Calculations on rhombohedral Hg(SeH)I (R3m) with r2SCAN+rVV10 yield a computed E_gap with SO coupling of 0.00 eV.
With r²SCAN, we obtain for tetragonal Ti5Ru4Zn (P4/mmm) an average QTAIM atomic volume of Ti of 9.6 Å3, an average QTAIM atomic volume of Ru of 20.1 Å3 and an average QTAIM atomic volume of Zn of 17.6 Å3.
With r²SCAN, we obtain for BiCdIrO6 (P-31c) an electron band mass of 0.89 mₑ.
Calculations on orthorhombic Sc2SnO (Pnma) with r²SCAN yield a d ln M/d ln V of 0.23 and a bulk modulus of 79.3 GPa.
With r2SCAN+rVV10, we obtain for triclinic AgBi2F12 (P-1) a ∂E_g/∂p of -41.0 meV/GPa, a computed band gap volume deformation potential of 0.95 eV, a computed V(∂E_g^dir/∂V) of 0.56 eV, a d ln M/d ln V of -0.06 and a bulk modulus of 23.2 GPa.
Calculations on orthorhombic CaYCu2 (Amm2) with r²SCAN yield a volume per atom of 22.4 Å³ per atom.
Calculations on trigonal RbMgRu2O8 (P-3) with r²SCAN yield a J_s of 0.18 T and an electron spin polarisation at ε_F of 100 %.
Calculations on tetragonal Ti8PdAu3 (P4/mmm) with r²SCAN yield a spectral reflectance R(λ) at 450 nm of 57 %, a spectral reflectance R(λ) at 550 nm of 59 %, a spectral reflectance R(λ) at 633 nm of 60 % and a spectral reflectance R(λ) at 650 nm of 60 %.